Simulation summary

## Rh in No. 225, isolated 3.08 nm thick (111) slab, number of atomic layers N = 14
r2SCAN results
remark: not checked against measurements; magnetic here, unlike the bulk, perhaps spuriously
energy per atom relative to the bulk crystal at 0 K: 0.124 eV per atom
excess energy per unit nominal surface area at 0 K: 2.22 J/m^2